{"formula": "α-cristobalite SiO2(101) with 4.9 single silanols per nm²", "case": "C atom (in C5HCuF6O2; bonded to 3 F and C; one of 2 alike) of the adsorbed product of the step O-H* + Cu(hfac)2 → O-Cu(hfac)* + Hhfac, coverage 0.61 per nm²", "xc": "r2SCAN ΔSCF on r2SCAN+rVV10 geometries", "remark": "its lab check passed, but had no case like this; the product may have lower forms", "core-level C 1s binding energy (from the vacuum level of the adsorbate-free surface, calibrated to one measured line) [eV]": 298.52}